Calculations on interstitial C near the interface of SiO2 on 4H-SiC(1-100) (1.0 Å into the amorphous SiO2 from interface 2, bonded to 1 C + 1 O at charge +2, bonded to 1 C + 1 O + 1 Si at charge -2) with r²SCAN (remark: one site in one model; includes a wider rearrangement of the stack; the defect moves or rebonds away from this site; not converged with the cell's size; the same calculation in HSE06 missed its lab check) yield an effective correlation energy U_eff at charge state +1 of -0.31 eV, an effective correlation energy U_eff at charge state 0 of 3.78 eV and an effective correlation energy U_eff at charge state -1 of -0.06 eV. Calculations on interstitial O in amorphous InGaZnO4 of low density (5.53 g/cm³) (at a site where it rests at charge 0 as a peroxide ion, with O bonded to Ga at 1.87 Å, Zn at 1.95 Å, and O bonded to Zn at 1.96 Å, Zn at 2.19 Å) with HSE06 (relaxed in HSE06) (remark: a learned potential made the glass; not checked against measurements, and a related check on crystals missed; one site in one model; includes a lasting rearrangement of the glass; the glass itself moved as HSE06 relaxed it) yield an effective electron correlation energy (U) of 0.14 eV.